We ran a mean-field microkinetic model on optB88-vdW//rev-vdW-DF2 (worse than guessing on published processes) on thermal ALD of TiSi2 on Si-terminated C49-TiSi2(021) (axes a < c < b) from TiF4, then SiH3CH3 (doses: 10 Pa for 2 s then 100 Pa for 10 s, with 5 s purges) (remark: this model missed its lab check; some by-products' volatility is assumed; saturation is unsure, as dense layers rebuild the surface; no growth of TiSi2, with solid SiC favoured; that may be false, as this functional puts deposition too far uphill) and found that its net Si growth per cycle (100 °C) is 0.00 atoms/nm² and its net Ti growth per cycle (100 °C) is 0.012 atoms/nm².